amorphous Ga-Zn oxide (Ga:Zn = 2:1), metal with a share of the trapped electrons at an O vacancy holding one H (charge -1; with two electrons trapped on metals) by LAK on r2SCAN geometries (remark: such values missed their lab check; a learned potential made the glass; some sites include a lasting rearrangement of the glass; most sites are probably less stable than at charge +1) -> average magnitude of C_Q(⁷¹Ga) over 11 such Ga sites 24.1 MHz, minimum absolute ⁷¹Ga quadrupolar coupling constant C_Q among 11 sites where that atom is Ga 13.1 MHz, magnitude of the strongest ⁷¹Ga NMR quadrupolar coupling C_Q among 11 such Ga sites 33.9 MHz, standard deviation (1σ) of the magnitude of the ⁷¹Ga quadrupolar coupling constant C_Q over 11 sites where that atom is Ga 6.6 MHz
amorphous In-Ga oxide (In:Ga = 1:5), metal atom (of those within 4 Å) whose 1s level changes most at interstitial H (charge +1) by LAK on r2SCAN geometries (remark: such values missed their lab check; a learned potential made the glass; some sites include a lasting rearrangement of the glass) -> average magnitude of C_Q(⁷¹Ga) over 7 such Ga sites 19.9 MHz, minimum absolute ⁷¹Ga quadrupolar coupling constant C_Q among 7 sites where that atom is Ga 15.0 MHz, magnitude of the strongest ⁷¹Ga NMR quadrupolar coupling C_Q among 7 such Ga sites 25.1 MHz, standard deviation (1σ) of the magnitude of the ⁷¹Ga quadrupolar coupling constant C_Q over 7 sites where that atom is Ga 3.6 MHz, size of the quadrupole coupling C_Q of ⁷¹Ga (mean over the 4 sites where it's bonded to 4 O) 19.9 MHz, size of the quadrupole coupling C_Q of ⁷¹Ga (mean over the 3 sites where it's bonded to 5 O) 19.9 MHz
amorphous In-Ga-Zn oxide (In:Ga:Zn = 3:1:1), metal with a share of the trapped electrons at an O vacancy holding one H (charge -1; with two electrons trapped on metals) by r2SCAN (remark: such values missed their lab check; a learned potential made the glass; most sites may ionize in a larger cell; some sites include a lasting rearrangement of the glass; most sites are probably less stable than at charge +1) -> average magnitude of C_Q(⁷¹Ga) over 5 such Ga sites 22.6 MHz, minimum absolute ⁷¹Ga quadrupolar coupling constant C_Q among 5 sites where that atom is Ga 16.6 MHz, magnitude of the strongest ⁷¹Ga NMR quadrupolar coupling C_Q among 5 such Ga sites 35.6 MHz, standard deviation (1σ) of the magnitude of the ⁷¹Ga quadrupolar coupling constant C_Q over 5 sites where that atom is Ga 7.8 MHz
Ga2O3 (amorphous), nearest metal to an H on metal at an O vacancy holding two H (charge +2) by r2SCAN (remark: such values missed their lab check; a learned potential made the glass) -> average magnitude of C_Q(⁷¹Ga) over 4 such Ga sites 17.0 MHz, minimum absolute ⁷¹Ga quadrupolar coupling constant C_Q among 4 sites where that atom is Ga 11.5 MHz, magnitude of the strongest ⁷¹Ga NMR quadrupolar coupling C_Q among 4 such Ga sites 27.8 MHz, standard deviation (1σ) of the magnitude of the ⁷¹Ga quadrupolar coupling constant C_Q over 4 sites where that atom is Ga 7.3 MHz